{"formula": "TaNbC", "sg": "P2/m", "case": "neutral C monovacancy (next to 3 Nb and 3 Ta), cell size N_atoms = 24", "xc": "DFT-PBE", "density of states within about 0.4 eV of the Fermi level [states/eV per atom]": 0.528}
{"formula": "scandium monosulphide", "sg": "R3̄m", "case": "Ti substituting for Sc, 12.5% Ti doping, +3% biaxial strain in the (111) plane", "xc": "DFT-PBE", "density of states within about 0.4 eV of the Fermi level [states/eV per atom]": 0.548}